First-principles data

| compound | space group | case | functional | remark | result |
|---|---|---|---|---|---|
| Ta2Ir | I4/mmm | - | r2SCAN | - | B_0 255 GPa |
| Sb2SeS2 | - | ultrathin sheet | LAK | - | conduction band minimum below the vacuum level 4.08 eV |
| Y6CuAuAl4 | I4/mmm | on the lattice of Sc6CuAuAl4 | r2SCAN | - | density of states N(E) averaged over approximately E_F ± 0.4 eV 0.518 states/eV per atom; VRH shear modulus G 51.36 GPa; polycrystalline Young's modulus (Hill) 137.4 GPa; elastic modulus C11 244.2 GPa; elastic modulus C12 53.66 GPa; elastic modulus C13 129.1 GPa |
| C12H10Cl2ZnN2O4 | P-1 | +1.5% uniaxial strain parallel to [100] | PET-MAD-S 1.6+D3(BJ) (machine-learned potential) | - | volume 10.4 Å^3/atom |
| Nb3Au2 | I4/mmm | biaxial ε_∥ = -0.5%, (001) plane | PET-OMAD-S (machine-learned potential) | - | strain energy per atom 0.728 meV/atom; mean in-plane normal stress in the tension-positive convention -1.366 GPa |
| Sc2GeSe | Pmmn | - | PBEsol | - | volume 20.1 Å^3/atom |
| CuAlTe2 | Pmn21 | - | SevenNet-0 (machine-learned potential) | without LO-TO splitting | highest Γ-point phonon frequency 326 1/cm |
| Hg2Ge2PAs3 | C2 | biaxial ε_∥ = +0.5%, (001) plane | PBEsol | - | calculated band gap E_g 0.00 eV |
| Y6O3N2 | C2/m | - | SevenNet-l3i5 (machine-learned potential) | - | B_0 133 GPa |
| Fe4S5 | Cmcm | - | HSE06 | doubtful: it includes the strain energy of another functional's geometry | formation energy from the elements -0.10 eV atom⁻¹ |
| Zr2RuCo | R-3m | - | r2SCAN | not the ground state | volume 17.0 Å^3/atom |
| Ca2Pt2GaSn3 | Cm | at 0.5 GPa | PET-OMAD-S (machine-learned potential) | - | volume 21.2 Å^3/atom |
| KAg2AsCl6 | R3 | fixed KAg2SbCl6 cell | r2SCAN | doubtful: it relaxed to a cell whose proportions differ from the given one's by over 8% | calculated band gap E_g 3.11 eV |
| Co8Pt | I4/mmm | - | TM | doubtful: it includes the strain energy of another functional's geometry | formation energy from the elements 0.00 eV atom⁻¹ |
| Sr2RhPtSi2 | P-4m2 | - | r2SCAN | - | ρ 5.943 g/cm³; ⟨d_NN⟩ 2.681 Å; unit cell dimension a 4.033 Å; c 9.093 Å; mean Pt-site bond distance (CN = 4) 2.419 Å |
| UCd2O5 | C2/c | biaxial ε_∥ = +1%, (001) plane | HSE06 | - | calculated band gap E_g 3.88 eV |